Simulation summary

We ran AK13 on MgSnP2O8 (space group C2/m, No. 12) and found that its average electron effective mass is 0.86 mₑ. We ran DFT-PBEsol on Cs3RbGe2Cl6Br2 (space group Amm2, No. 38) (remark: doubtful) and found that its average electron effective mass is 0.24 mₑ. We ran HSEsol on RbMgSbBr6 (space group P312, No. 149) (remark: doubtful) and found that its average electron effective mass is 0.96 mₑ. When W4Te5S3 (space group Cm, No. 8) is calculated with r2SCAN+rVV10 (remark: doubtful), the average electron effective mass is 0.54 mₑ. When In8SeS7 (space group R3m) is calculated with r2SCAN+D3(BJ), the average electron effective mass is 0.17 mₑ. When In4As3PS8Se8 (space group C2, No. 5) is calculated with DFT-r2SCAN, the average electron effective mass is 0.83 mₑ. When AgInSe2O8 (space group C2/m) is calculated with PBEsol+D3, the average electron effective mass is 0.42 mₑ. When SrTeH6 (space group C2/m) is calculated with TASK (remark: doubtful), the average electron effective mass is 0.37 mₑ. When MgSnPb3Se5 (magnesium tin lead selenide) (space group Cm, No. 8) is calculated with DFT-r2SCAN, the average electron effective mass is 0.22 mₑ. When Sn4RuP4 (tin ruthenium phosphide) (space group P1, No. 1) is calculated with DFT-PBEsol, the average electron effective mass is 0.22 mₑ. We ran DFT-r2SCAN on W2AlInO8 (tungsten aluminum indium oxide) (space group P-3m1, No. 164) and found that its average electron effective mass is 1.89 mₑ. We ran WC on TlHF2 (space group C2/m, No. 12) and found that its average electron effective mass is 0.60 mₑ. We ran DFT (LDA) on a sheet of Bi2O2BrI (space group P4mm) (2 layers) and found that its average electron effective mass is 0.22 mₑ. We ran DFT-PBEsol on Zn5In2Te6Se2 (space group Cm, No. 8) and found that its average electron effective mass is 0.10 mₑ. We ran r2SCAN+D3(BJ)-ATM on MgZn7SeTe7 (space group Pmm2, No. 25) and found that its average electron effective mass is 0.13 mₑ. When Ti2N2O (space group Cmc21, No. 36) is calculated with DFT-PBEsol, the average electron effective mass is 0.92 mₑ. We ran rSCAN on Cs2LiIrBr6 (cesium lithium iridium bromide) (space group P-3m1, No. 164) (remark: doubtful) and found that its average electron effective mass is 1.27 mₑ. When an isolated sheet of BiSb3SeTe5 (space group Cm, No. 8) (2 layers) is calculated with rev-vdW-DF2, the average electron effective mass is 0.09 mₑ. We ran DFT (LDA) on InGa5Se2S4 (space group Cm, No. 8) and found that its average electron effective mass is 0.15 mₑ. We ran DFT-PBEsol on Sr2SeH2 (space group C2/m, No. 12) (remark: doubtful: it relaxed to a cell whose proportions differ from the given one's by over 8%) and found that its average electron effective mass is 0.40 mₑ. When CsCaSbBr6 (space group P312, No. 149) is calculated with DFT-HSE06, the average electron effective mass is 1.15 mₑ. When In4GaScN6 (space group Pmm2) is calculated with DFT-PBEsol, the average electron effective mass is 0.12 mₑ. When Be6SeS5 (space group P31m) is calculated with rev-vdW-DF2, the average electron effective mass is 0.56 mₑ. When a sheet of TaGaOCl4 (space group C2) (3 layers) is calculated with DFT-r2SCAN, the average electron effective mass is 0.77 mₑ. When an isolated sheet of CaOCl (space group C2/m, No. 12) (3 layers) is calculated with vdW-DF-C09 (remark: doubtful), the average electron effective mass is 0.87 mₑ. We ran rVV10 on an isolated sheet of Sn4GeS4Se6 (space group Cm, No. 8) (2 layers) (remark: doubtful) and found that its average electron effective mass is 0.37 mₑ. When GaAl2B2N5 (space group Imm2, No. 44) is calculated with DFT-r2SCAN, the average electron effective mass is 0.42 mₑ. When GeBiSbSe4 (space group Pm, No. 6) is calculated with rev-vdW-DF2 (remark: doubtful: the gap is so narrow that the bands may be inverted), the average electron effective mass is 0.18 mₑ. When an isolated sheet of SnZrBr6 (tin zirconium bromide) (space group C2/m, No. 12) (2 layers) is calculated with GLLB-SC (remark: doubtful), the average electron effective mass is 0.83 mₑ. We ran HSE06+D3 on rock-salt BaO (space group Fm-3m) and found that its average electron effective mass is 0.49 mₑ. In the lab, BaO (phase not stated) shows an electron mass of 0.59 m_e (600 K, Hall mobility). When NiC4N2H8O4 (space group C2/m, No. 12) is calculated with optPBE-vdW (remark: doubtful), the average electron effective mass is 2.05 mₑ. When Mg6NiO8 (magnesium nickel oxide) (space group Fm-3m, No. 225) is calculated with SCAN, the average electron effective mass is 0.99 mₑ.